Crystal; Space group; System; Method; Remark; Result
thermal ALD of PtSi on Si-terminated PtSi(011) (b < a < c setting) using PtCl2(CO)2 followed by Si2H6; -; doses: 10 Pa for 2 s then 100 Pa for 10 s, with 5 s purges; a mean-field microkinetic model on RPBE//rev-vdW-DF2 (worse than guessing on published processes); "this model missed its lab check; growth from the precursor alone may be false; the model has no sink for the precursor's carbon, so any that stays limits growth; some by-products' volatility is assumed; saturation is unsure, as dense layers rebuild the surface; no growth of PtSi; that may be false, as this functional puts deposition too far uphill"; "net Pt gain per ALD cycle at a substrate temperature of 300 °C 0.058 atoms/nm²; net Si gain per ALD cycle at a substrate temperature of 300 °C 0.058 atoms/nm²"
bare tungsten(110); -; "(cyclopentadienyl)tris(dimethylamido)hafnium adsorbed on a full inhibitor layer of 2,2,6,6-tetramethyl-3,5-heptanedione (enol) (bound by Hthd → C11H19O2* + ½ H2; 1.3 per nm²), less one molecule per cell,, simulation cell cross-section 1.48 nm²"; transition-state theory on r2SCAN+rVV10; "not checked against measurements; with estimated vibrations"; "Arrhenius parameter E_a of molecular desorption at 250 °C 2.90 eV; log10 A (s⁻¹), molecular desorption, 250 °C 24.0; lg(k_des/s⁻¹), molecular desorption, T = 150 °C -10.6; lg(k_des/s⁻¹), molecular desorption, T = 250 °C -4.0; lg(k_des/s⁻¹), molecular desorption, T = 350 °C 0.5"
dissociation of adsorbed SiH(CH3)3 into adsorbed Si(CH3)3 and H on Si-precovered Ru(0001) (11.8 Si atoms per nm²); -; cell cross-section 1.02 nm^2; harmonic transition-state theory on rev-vdW-DF2; "this method missed its lab check on clean surfaces' barriers; the surface itself rearranges; counts from the reactant's rearranged layer; may be too fast, as any rise to the separated fragments isn't counted"; log10 of the reaction probability per gas-surface collision at 300 °C -1.6
bare amorphous InGaZnO4 substrate; -; "surface Zn atom (bonded to 3 O, and to Cl of the adsorbate; 1.7 Å below the adsorbate-free surface's top heavy atom) beside intact adsorbed SiMe3Cl, coverage 0.86 × 10¹⁴ cm⁻²"; PBEsol ΔSCF on r2SCAN+rVV10 geometries; "its lab check passed, but had no case like this; one small patch, and a learned potential made the glass; its calibration, in a metal, may not carry over; at best metastable, as a reacted form is lower"; binding energy E_b of the zinc 2p3/2 level with respect to the vacuum level of the surface without adsorbates (calibrated to one measured line) 1027.49 eV
B2 ScRu; Pm-3m; -; r2SCAN + Boltzmann transport with electron-phonon scattering; this method missed its lab check on Hall coefficients for a constant mean free path; "normal Hall coefficient at 295 K (low field, negative for n-type conduction) 0.779 ×10⁻¹⁰ m³/C; μ_Hall (T = 295 K, e-ph scattering only) 12 cm² V⁻¹ s⁻¹"
rebonded SB steps on clean Si(001)-(2×1); -; reaction SiH3Cl(g) → SiH2Cl* + H* (dissociative adsorption) at two neighbouring rebonded atoms at a step's foot (bare Si and bare Si), periodic surface cell, 4.73 nm²; rev-vdW-DF2//r2SCAN+rVV10; "r2SCAN+rVV10 missed its lab check on barriers; a structure isn't fully relaxed; its electronic state is in doubt; the steps were kept buckled, though a level form with spins is lower in some methods"; ΔE‡_rev 1.89 eV
α-quartz SiO2; P3221; B on Si's site next to C on O's site, charge 0, spin 1/2, about C1 symmetry, nucleus: O with 1 B at 1.35 Å and 1 Si at 1.61 Å, 2.46 Å from the atom with the most spin; HSE06; -; "¹⁷O isotropic hyperfine coupling constant -21.7 MHz; oxygen-17 anisotropic hyperfine constant b, defined by A∥ = a + 2b -2.20 MHz; ¹⁷O quadrupolar coupling constant C_Q -5.30 MHz; electric field gradient asymmetry parameter 0.57; atomic spin population (Voronoi partitioning) 0.016 electrons; s contribution to the site's PAW-sphere spin magnetisation 0.002 electrons"
borosilicate glass with an atomic ratio B:Si = 4:15 (modeled as Si30B8O72); -; reaction B-O + H2O → B-OH + H-O of one molecule with one B-O bond, at a single typical bond 1.36 Å long, where the attacked boron has 3 B–O bonds and the leaving oxygen has 1 O–B and 1 O–Si bonds 150° apart; PBE0-D3(BJ) on r2SCAN+rVV10 geometries; "barely checked against measurements; the glass is a bond-switching model; probably about 0.2 eV too low, to judge by coupled cluster on molecules"; "E_TS (vs. free gas + empty glass) 0.64 eV; transition-state energy above the molecule's lowest state beside the bond 1.12 eV"
cubic aluminum monophosphide; -; V_P, q = +3, n_def = 1 × 10²⁰ cm⁻³, no scattering by free carriers; PBEsol (partly with r2SCAN force constants) + T-matrix and Boltzmann transport; "the same calculation in r2SCAN missed its lab check on dopants that give free carriers; the defect's scattering is probably a little low; a lower structure may have been missed; this charge state may not be the stable one"; "relative reduction in κ_ph (300 K) 62 %; added lattice thermal resistivity Δ(1/κ_L) at 300 K 20 m K/kW"
[Pt(C2H8N2)(H2O)2]2+ in water; -; "square planar, singlet, ligand bound by 2 amine N; ligand, in any protonation state: ethylenediamine"; B3LYP-D4/C-PCM with 12 explicit outer waters; -; "average bond distance between Pt and the amine N of the ligand 2.034 Å; mean Pt–O(aqua) distance 2.087 Å; number of solute–outer water hydrogen bonds with the solute as donor 7; n_HB accepted from outer-shell waters 2"
WN (tungsten mononitride); Pm-3m, #221; copper substituting for nitrogen, rich limits from the elemental reference phases or the onset of spontaneous vacancy formation, neglecting secondary compound phases; RPBE on r2SCAN geometries; not checked against measurements; "Cu impurity formation energy in the W-rich limit, referenced to bulk Cu 2.46 eV; Cu impurity formation energy in the N-rich limit, referenced to bulk Cu 2.93 eV"
Si–H bond scission by H3PO4(aq) in the SiH(SiH3)2–H cluster model of Si; -; direct reaction in 1 M etchant without forming an adduct, 3 extra explicit solvent waters; ωB97M-V/SMD//B3LYP-D4; this method missed its lab check; "ΔG_RC relative to isolated reactants (T = 25 °C) 30.3 kJ/mol; G(TS) − ΣG(isolated reactants) at 25 °C for Si–O formation and Si–H scission with transfer of 2 H 113.0 kJ/mol; Gibbs free energy of the product complex relative to the separated reactants at 25 °C -23.8 kJ/mol"